Simulation summary

β-ZrF4 (-111) facet, reaction Zr* + 4 F* + 4 HI(g) → Zr vacancy + ZrI4(g) + 4 HF(g) at a top Zr atom (originally bonded to 6 F), 1.80 nm² surface cell; ωB97M-V//r²SCAN+rVV10 (remark: r2SCAN+rVV10 missed its lab check on which materials etch); overall reaction energy per atom removed 4.12 eV
reaction NbF4(NCO)(g) + e⁻ → NbF3(NCO)⁺(g) + F⁻(g) + e⁻; CCSD(T)//ωB97X-D3(BJ) (remark: not checked against measurements); thermochemical threshold energy at 0 K 9.57 eV
hexagonal GaN, Be-on-Ga substitution complexed with a Fe-on-Ga substitution, charge-state-specific ground-state geometry; HSE (remark: not checked against measurements); relaxation volume (charge +1, Fermi level at the valence band top) -5.1 Å³; relaxation volume (charge +1, Fermi level at the conduction band bottom) 1.0 Å³; slope of the formation energy with tensile biaxial strain in the (001) plane (charge +1, Fermi level at the valence band top) 135 meV/%; slope of the formation energy with tensile strain under uniaxial stress along [100] (charge +1, Fermi level at the valence band top, minimum over orientations) 20 meV/%; slope of the formation energy with tensile strain under uniaxial stress along [100] (charge +1, Fermi level at the valence band top, maximum over orientations) 74 meV/%
reaction Ru(dmbd)(CO)3* → Ru(CH3C(CH2)C(CH2)CH2)(CO)3* + H* on Al-terminated RuAl(100) precovered with 22.3 Ru per nm², 1.61 nm² cell, dmbd: 2,3-dimethylbutadiene; RPBE//rev-vdW-DF2 (remark: the search may have missed a lower arrangement of the layer); energy of the transition state relative to the gas-phase reactant -2.41 eV